formula	space group	functional	theoretical band gap [eV]
monoclinic MoTa₂N	No. 14	r²SCAN	0.00
trigonal ZrMnPbO₅	No. 156	r2SCAN+U+rVV10	0.00